Calculated properties

* Cd2SiTe4 (I-42m), on the lattice of Hg2SiTe4: mBEEF computed band gap 2.0 eV
* trigonal intermetallic Fe7Ni2 (P-31m): MEAM (force field) shear modulus (Hill average) 50.75 GPa, Young's modulus (Hill average) 138.8 GPa, elastic constant C11 268.4 GPa, elastic constant C12 138.4 GPa, elastic constant C13 117.5 GPa, elastic constant C33 283.1 GPa
* Ti3Sb (Pm-3n): LAK density of states within about 0.2 eV of the Fermi level 1.601 states/eV per atom
* monoclinic ordered LaSc1.5Ga0.5N3 (Pm): HSE06 computed smallest direct gap 1.095 eV
* rhombohedral ordered Hg0.2Mg0.8Se0.4Te0.6 (R3m), uniaxial [11-20] strain of +1.6%, laterally clamped: PBEsol hole mass (harmonic mean over directions) 0.228 m_e, energy relative to the unstrained cell 1.489 meV/atom, uniaxial stress, positive in tension 0.980 GPa
* tetragonal intermetallic W2MnPtNi2 (P4mm): HLE17 (remark: not the ground state) density of states within about 0.2 eV of the Fermi level 0.596 states/eV per atom, spin polarisation near the Fermi level 0.33 %, largest spin moment on one atom 3.986 μB
* RbIBr2 (R-3m), +1.2% uniaxial strain along [0001]: CHGNet 0.3.0+D3(BJ) (machine-learned potential) uniaxial stress, positive in tension 0.044 GPa
* TiAl3-type Pd3Ta, biaxially strained by +1% in the (110) plane: BLYP density of states within about 0.2 eV of the Fermi level 0.398 states/eV per atom, mean Fermi velocity 5.082 10⁵ m/s